Computed values

BeZn3Te4 (P-43m), +1.5% biaxial strain in the (111) plane, other dimensions held
functional: r²SCAN
lowest ω_opt(Γ) (< 0 if imaginary): 61.12 1/cm
average ε_∞: 7.603
orientationally averaged refractive index in the long-wavelength limit: 2.757
refractive index difference n_e − n_o: -0.019

Hf2GeN (P63/mmc, #194), same cell size and shape as Ti2GeN
functional: HSE03+SOC
electronic density of states near the Fermi level (within about 0.2 eV): 0.252 states/eV per atom

HfSn2PtS8 (C2/m, #12), (100) in-plane biaxial strain of -3%
functional: DD-r²SCANH+SOC
calculated E_g^dir: 1.728 eV

GeSi3 (R-3, #148), (0001) in-plane biaxial strain of +1%
functional: PBEsol
volume per atom: 18.9 Å3/atom

Pb3Ge2SeTe4 (R3m, #160)
functional: LDA
remark: doubtful: it includes the strain energy of another functional's geometry
formation energy: -0.27 eV atom⁻¹

YNiGa2Al4 (P4/mmm)
functional: MACE-MPA-0 (machine-learned potential)
shear modulus (VRH average): 46.99 GPa
Young's modulus (Voigt–Reuss–Hill average): 119.1 GPa
C11: 151.5 GPa
C12: 51.65 GPa
C13: 58.86 GPa
C33: 127.6 GPa

RuAl7 (P4/mmm, #123)
functional: r²SCAN
room-temperature resistivity: 11.3 μΩ-cm

MgPb4Se5 (Immm, #71)
functional: PBEsol
elastic Debye temperature θ_D: 213.0 K